MgInMoO4 (Imma)
functional: r2SCAN+U
average QTAIM atomic volume of Mg: 5.6 Å³
average QTAIM atomic volume of In: 11.2 Å³
average QTAIM atomic volume of Mo: 12.2 Å³
average QTAIM atomic volume of O: 14.6 Å³

(C₄H₄N₂)(C₂I₂F₄) (P1̄)
functional: r2SCAN+rVV10
average QTAIM atomic volume of C: 8.2 Å³
average QTAIM atomic volume of H: 6.4 Å³
average QTAIM atomic volume of N: 15.2 Å³
average QTAIM atomic volume of I: 44.4 Å³
average QTAIM atomic volume of F: 14.9 Å³

PtPdTi (Pnma)
functional: r2SCAN
average QTAIM atomic volume of Ti: 9.3 Å³
average QTAIM atomic volume of Pd: 16.7 Å³
average QTAIM atomic volume of Pt: 19.6 Å³

NiTa₂Te₇ (C2/m)
functional: r2SCAN+rVV10
average QTAIM atomic volume of Ni: 12.8 Å³
average QTAIM atomic volume of Ta: 15.1 Å³
average QTAIM atomic volume of Te: 32.4 Å³

BiSr₂F (Cmce)
functional: r2SCAN+rVV10
average QTAIM atomic volume of Sr: 21.1 Å³
average QTAIM atomic volume of Bi: 62.8 Å³
average QTAIM atomic volume of F: 17.0 Å³

SnSe2 (R-3m)
functional: r2SCAN+rVV10
average QTAIM atomic volume of Sn: 16.6 Å³
average QTAIM atomic volume of Se: 31.9 Å³

In₂CuMg (Cmcm)
functional: r2SCAN
average QTAIM atomic volume of Mg: 7.9 Å³
average QTAIM atomic volume of Cu: 20.7 Å³
average QTAIM atomic volume of In: 25.9 Å³

Y3Pt2Zn4 (C2/m)
functional: r2SCAN
average QTAIM atomic volume of Y: 15.4 Å³
average QTAIM atomic volume of Pt: 28.4 Å³
average QTAIM atomic volume of Zn: 18.7 Å³

plutonium(III) chloride (PuCl₃) (R3̄)
functional: r2SCAN+rVV10
average QTAIM atomic volume of Pu: 20.5 Å³
average QTAIM atomic volume of Cl: 34.3 Å³

HgNp2Cl6 (C2/m)
functional: r2SCAN+rVV10
average QTAIM atomic volume of Hg: 44.0 Å³
average QTAIM atomic volume of Np: 22.3 Å³
average QTAIM atomic volume of Cl: 32.8 Å³

YO₂ (P1̄)
functional: r2SCAN
average QTAIM atomic volume of Y: 12.6 Å³
average QTAIM atomic volume of O: 14.0 Å³

HoSI (Pmmn)
functional: r2SCAN+rVV10
average QTAIM atomic volume of Ho: 15.7 Å³
average QTAIM atomic volume of S: 31.7 Å³
average QTAIM atomic volume of I: 52.5 Å³

C₁₆H₁₃BrN₄O₄S (P1̄)
functional: r2SCAN+rVV10
average QTAIM atomic volume of C: 9.9 Å³
average QTAIM atomic volume of H: 6.2 Å³
average QTAIM atomic volume of O: 17.5 Å³
average QTAIM atomic volume of N: 11.7 Å³
average QTAIM atomic volume of S: 5.5 Å³
average QTAIM atomic volume of Br: 36.2 Å³

Ga₂Ag₂Mg (R3̄m)
functional: r2SCAN
average QTAIM atomic volume of Mg: 6.4 Å³
average QTAIM atomic volume of Ag: 20.8 Å³
average QTAIM atomic volume of Ga: 20.4 Å³

BiPb₂Eu (P4/mmm)
functional: r2SCAN+rVV10
average QTAIM atomic volume of Eu: 21.5 Å³
average QTAIM atomic volume of Pb: 31.4 Å³
average QTAIM atomic volume of Bi: 35.1 Å³

Co₉VNb₂ (P4/mmm)
functional: r2SCAN
average QTAIM atomic volume of Nb: 12.0 Å³
average QTAIM atomic volume of V: 9.0 Å³
average QTAIM atomic volume of Co: 11.7 Å³

HgPbRbBr₅ (C2/c)
functional: r2SCAN+rVV10
average QTAIM atomic volume of Rb: 30.1 Å³
average QTAIM atomic volume of Pb: 25.6 Å³
average QTAIM atomic volume of Hg: 26.8 Å³
average QTAIM atomic volume of Br: 42.0 Å³

SrMg2ZnGa (I4mm)
functional: r2SCAN
average QTAIM atomic volume of Sr: 21.2 Å³
average QTAIM atomic volume of Mg: 9.8 Å³
average QTAIM atomic volume of Zn: 38.0 Å³
average QTAIM atomic volume of Ga: 41.5 Å³

Pt₅Pd₄Mn₄ (I4/m)
functional: r2SCAN
average QTAIM atomic volume of Mn: 10.3 Å³
average QTAIM atomic volume of Pd: 15.9 Å³
average QTAIM atomic volume of Pt: 17.8 Å³

V₃Zn₂O₈ (P1)
functional: r2SCAN+U
average QTAIM atomic volume of Zn: 10.6 Å³
average QTAIM atomic volume of V: 6.9 Å³
average QTAIM atomic volume of O: 12.4 Å³

SrCa5Po6 (C2/m)
functional: r2SCAN+rVV10
average QTAIM atomic volume of Sr: 20.5 Å³
average QTAIM atomic volume of Ca: 15.5 Å³
average QTAIM atomic volume of Po: 54.1 Å³

ScZr2Mn (I4/mmm)
functional: r2SCAN
average QTAIM atomic volume of Sc: 13.9 Å³
average QTAIM atomic volume of Zr: 23.3 Å³
average QTAIM atomic volume of Mn: 24.9 Å³

Sc₄PS₃ (Pm3̄m)
functional: r2SCAN
average QTAIM atomic volume of Sc: 10.6 Å³
average QTAIM atomic volume of P: 26.9 Å³
average QTAIM atomic volume of S: 24.6 Å³

Ac₃YRb₄O₈ (R3̄m)
functional: r2SCAN
average QTAIM atomic volume of Rb: 25.7 Å³
average QTAIM atomic volume of Y: 13.7 Å³
average QTAIM atomic volume of Ac: 22.5 Å³
average QTAIM atomic volume of O: 17.6 Å³

Rh₃Mn₂Ti (Cmmm)
functional: r2SCAN
average QTAIM atomic volume of Ti: 9.0 Å³
average QTAIM atomic volume of Mn: 10.8 Å³
average QTAIM atomic volume of Rh: 18.3 Å³

strontium monogermanide (SrGe) (Pnma)
functional: r2SCAN
average QTAIM atomic volume of Sr: 21.7 Å³
average QTAIM atomic volume of Ge: 35.6 Å³

Ga₂RhCa₃ (Pnma)
functional: r2SCAN
average QTAIM atomic volume of Ca: 16.4 Å³
average QTAIM atomic volume of Rh: 31.1 Å³
average QTAIM atomic volume of Ga: 37.3 Å³

Sn₃GaPt₄Ca₂ (P4̄m2)
functional: r2SCAN
average QTAIM atomic volume of Ca: 14.6 Å³
average QTAIM atomic volume of Pt: 26.8 Å³
average QTAIM atomic volume of Ga: 16.0 Å³
average QTAIM atomic volume of Sn: 20.6 Å³

RuFeNb₂As₂ (Pm)
functional: r2SCAN
average QTAIM atomic volume of Nb: 14.3 Å³
average QTAIM atomic volume of Fe: 12.8 Å³
average QTAIM atomic volume of Ru: 17.7 Å³
average QTAIM atomic volume of As: 19.4 Å³

BiNaGeO₄ (Pnma)
functional: r2SCAN
average QTAIM atomic volume of Na: 8.3 Å³
average QTAIM atomic volume of Bi: 19.2 Å³
average QTAIM atomic volume of Ge: 8.4 Å³
average QTAIM atomic volume of O: 16.6 Å³

Fe₅Y₁₂C₁₅ (P6̄2m)
functional: r2SCAN
average QTAIM atomic volume of Y: 14.9 Å³
average QTAIM atomic volume of Fe: 15.2 Å³
average QTAIM atomic volume of C: 15.0 Å³

Y4GaAsS2 (P2/m)
functional: r2SCAN
average QTAIM atomic volume of Y: 15.9 Å³
average QTAIM atomic volume of Ga: 32.8 Å³
average QTAIM atomic volume of As: 32.6 Å³
average QTAIM atomic volume of S: 28.7 Å³